| Formula | System | Method | Remark | EFS − E(DB⁰) − E(NH3, gas) [eV] |
|---|---|---|---|---|
| As dangling bond with one As, one Ga and one In back-bond near the Al2O3/As-terminated In0.5Ga0.5As(001) interface | 1.4 Å into the In0.5Ga0.5As from interface 2, the lower As-terminated (001) face of In0.5Ga0.5As against Al2O3, total charge 0, reaction: As• + NH3 → As-NH2 + H | RPBE | one path at one site in one model; the bonds that change differ from those named; the released atom ends up bonded, not free; the products have a lower arrangement; not checked against measurements | 0.39 |
| a Si dangling bond (backed by two O and one Si) near the interface of SiO2 on Si(111) | 1.4 Å into the amorphous SiO2 from interface 1, total charge 0, reaction: Si• + NH3 → Si-NH2 + H | r²SCAN+rVV10 | one path at one site in one model; the released atom ends up bonded, not free; an end point may not be fully relaxed; the path dips below its end; not checked against measurements | -1.02 |